HSE06@PBE predicts that CdS (space group P63mc) has a calculated band gap of 1.92 eV. Experiment gives CdS (cubic, F-43m) a band gap of 2.41 eV. PBEsol gives trigonal CsBiRe2O8 (space group P-3m1, trigonal) (under biaxial strain of +1.5% in the (0001) plane) a calculated band gap of 0.00 eV.